| Compound | Symmetry | Method | Distance to the next valence band [eV] |
|---|---|---|---|
| C$_{14}$H$_{10}$FNO$_2$ | P2$_1$ | r2SCAN+rVV10 | 0.00 |
| NaO$_8$SbV$_2$ | C2/m | DFT-r2SCAN | 0.27 |
| C$_7$H$_5$CdN$_3$S$_2$ | P2$_1$/c | r2SCAN+rVV10 | 0.00 |
| LiS$_4$SbZr | Imma | DFT-r2SCAN | 0.11 |